Calculated properties

crystal  symmetry  case  theory  remark  result  measured
cubic NbCoCu4  F-43m, No. 216  -  PET-OMat-S (machine-learned potential)  -  frequency of the lowest Γ-point optical mode (negative values denote imaginary frequencies) 79.06 cm⁻¹  -
Pd3In2Sn3  R-3m  -  MACE-MPA-0 (machine-learned potential)  -  frequency of the lowest Γ-point optical mode (negative values denote imaginary frequencies) -71.26 cm⁻¹  -
Li5HF4  R-3m  +3% biaxial strain in the (0001) plane  PBEsol  -  hole effective mass (harmonic mean over directions) 1.564 m0; strain energy per atom 6.656 meV per atom; average in-plane stress (σxx + σyy)/2 (tensile > 0) 4.208 GPa  -
monoclinic Cd3Mg4SSe6  Cm, No. 8  -  CAM-B3LYP  -  calculated energy band gap 5.34 eV  -
Co4NiAl3  P4mm  -  r2SCAN+SOC  -  N(E) within ~0.2 eV of EF 0.448 states/eV per atom; largest local magnetic moment (spin contribution) 1.969 μB; maximum absolute site-resolved orbital moment m_orb 0.071 μB  -
hexagonal Sn2GePb  P-6m2, No. 187  -  PET-OMAD-S (machine-learned potential)  -  frequency of the lowest Γ-point optical mode (negative values denote imaginary frequencies) 19.58 cm⁻¹  -
hexagonal boron monosulfide  P63/mmc, No. 194  -  LDA  -  calculated energy band gap 0.00 eV  BS (rhombohedral (r-BS), R-3m): optical gap = 3.1 eV (powder, absorption onset at 400 nm, p-type, UV-vis absorption)
MgRh5P  P4/mmm  -  LAK  -  N(E) within ~0.2 eV of EF 0.664 states/eV per atom  -
orthorhombic PtFeNi4  Pmmm, No. 47  -  MS-PBEl  -  net magnetic moment μ 1.01 μB/atom  -
BaLaKS3  Cmcm  -  r²SCAN  doubtful: the cell's symmetry or starting geometry may have kept it from a lower structure  formation energy per atom -1.99 eV per atom  -
monoclinic CaLa2Ni4Ga2  C2/m, No. 12  +0.75% [001]/[010] shear strain  PBEsol  -  N(E) within ~0.2 eV of EF 0.623 states/eV per atom; strain energy per atom 0.139 meV per atom; shear stress 0.312 GPa  -
Ru7Ga3  C2/m  -  PBEsol  -  N(E) within ~0.2 eV of EF 0.823 states/eV per atom  -
tetragonal Fe5CoNi2  I4/mmm, No. 139  +2% biaxial (001) strain at constant perpendicular cell length  r²SCAN  -  N(E) within ~0.2 eV of EF 0.579 states/eV per atom; spin polarization near EF -53.75 %; largest local magnetic moment (spin contribution) 2.887 μB  -
Hf2TiS4Se2  P3m1  -  rev-vdW-DF2  -  average volume per atom 21.9 Å³ per atom  -
In5GaSb5As  P3m1  -  PET-OMAD-S+D3(BJ) (machine-learned potential)  -  average volume per atom 31.4 Å³ per atom  -
orthorhombic TaCo  Pmma, No. 51  -  PBEsol  -  average volume per atom 13.7 Å³ per atom  -
tetragonal Pd2CuGa  P4/mmm, No. 123  -1.6% biaxial strain parallel to (001)  SCAN  -  N(E) within ~0.2 eV of EF 0.185 states/eV per atom  -
orthorhombic Fe5Ge2Si  Fmmm, No. 69  -  PBEsol  not the ground state  net magnetic moment μ 0.00 μB/atom  -
trigonal Bi2CF2  P-3m1, No. 164  using the Y2CF2 cell parameters  PBEsol  -  mean nearest-neighbour distance 2.408 Å; mean distance d_avg of the 7 nearest atoms from the Bi site 2.448 Å  -
Cu3BiTe4  I-42m  -  r²SCAN  -  formation energy per atom -0.10 eV per atom  -
pyrite-type platinum pernitride  -  +1.6% biaxial (001) strain at constant perpendicular cell length  LDA  -  strain energy per atom 12.82 meV per atom; average in-plane stress (σxx + σyy)/2 (tensile > 0) 13.56 GPa  -
monoclinic K2LaYO4  P2/m, No. 10  -  HSE06  -  length of lattice vector a 6.209 Å; b-axis length 3.578 Å; cell length c 6.565 Å; ρ 4.438 g cm⁻³; mean nearest-neighbour distance 2.459 Å; conventional unit cell angle β 108.4 °  -
YScAu2Si2  P3m1  -  HSE06  doubtful: it includes the strain energy of another functional's geometry  formation energy per atom -0.85 eV per atom  -
Ruddlesden–Popper Sr3V2O7  I4/mmm  at 4.5 GPa  PBEsol  -  net magnetic moment μ 0.00 μB/atom  -
monoclinic Cu2HgSiSeS2Te  Cm, No. 8  uniaxial strain ε = +3% along [001]  SevenNet-l3i5 (machine-learned potential)  -  strain energy per atom 2.922 meV per atom; σ (uniaxial, tension positive) 1.431 GPa  -
cubic K2CaPbI6  Fm-3m, No. 225  -  PBEsol  -  conduction-band effective mass 0.32 m0  -
trigonal NbCr3Al2C2  P3m1, No. 156  -3% biaxial strain parallel to (0001)  PBEsol  -  average volume per atom 11.2 Å³ per atom  -
tetragonal Y5CoPd4  P4/mmm, No. 123  -  PBEsol  -  N(E) within ~0.2 eV of EF 0.594 states/eV per atom; spin polarization near EF 5.07 %; largest local magnetic moment (spin contribution) 0.874 μB  -
LuCu4Al8  I4/mmm  -  PET-OMat-S (machine-learned potential)  -  formation energy per atom -0.30 eV per atom  -
La2Pd4Pt2Al  C2/m  +3.6% uniaxial strain along [001]  WC  -  N(E) within ~0.2 eV of EF 0.379 states/eV per atom  -
tetragonal NbMn3Pd12  P4/mmm, No. 123  -  SevenNet-0 (machine-learned potential)  -  elastic tensor component C44 59.52 GPa; ν_VRH 0.355; longitudinal wave speed cL in a polycrystal 4.114 km s⁻¹; polycrystalline shear wave velocity 1.949 km s⁻¹; θD^el 262.2 K  -
orthorhombic PbSnSeTe  Pmm2, No. 25  +2.4% biaxial strain parallel to (001)  r²SCAN  -  length of lattice vector a 4.519 Å; b-axis length 6.475 Å; cell length c 8.847 Å; ρ 6.832 g cm⁻³; mean nearest-neighbour distance 3.037 Å; shortest bond length from Pb to its first coordination sphere 3.035 Å  -